DFT results

Within r2SCAN with semicore states, an O atom (bonded to 2 In and 2 Zn at 2.04 to 2.19 Å) in amorphous InGaZnO4 (cooled at 3 K/ps) (defect-free, quenched sample 7) (remark: such values missed their lab check; a learned potential made the glass) is found to have a ¹⁷O quadrupolar coupling constant C_Q of 1.27 MHz.

dissociative ionization of gaseous MoI$_{4}$ into MoI$_{3}$ + I⁺ + 2 e⁻ by electron impact was studied in r2SCAN-D4//ωB97X-D3(BJ) (remark: not checked against measurements; includes a large, rough spin-orbit shift), where its E$_{th}$ (thermochemical, 0 K) equals 12.86 eV.